Computed values

optB88-vdW predicts that NbWS4 in P-6m2 (at 1 GPa) has a density of states within about 0.2 eV of the Fermi level of 0.434 states/eV per atom.

DFT (PBE) predicts that VMoN2 in P-3m1 has a density of states within about 0.2 eV of the Fermi level of 0.473 states/eV per atom and a mean Fermi velocity of 4.872 10⁵ m/s.

DFT (LDA) gives a nanosheet of MnFeSSe (ΔL/L$_0$ = +2.4% along the in-plane direction orthogonal to a shortest lattice vector, other dimensions clamped) (remark: doubtful) a density of states within about 0.2 eV of the Fermi level of 0.693 states/eV per atom, a spin polarisation near the Fermi level of -21.87 % and a largest spin moment on one atom of 2.243 μB.

PBE+D3(BJ) gives NbMoS3Se in P3m1 (at 1.5 GPa) a density of states within about 0.2 eV of the Fermi level of 0.463 states/eV per atom.